Computed values

We ran GGA-PBE on a N2TaZr(11-20) slab (space group No. 187) (7.7 Å film) and found that its specific surface energy is 2.32 J m-2.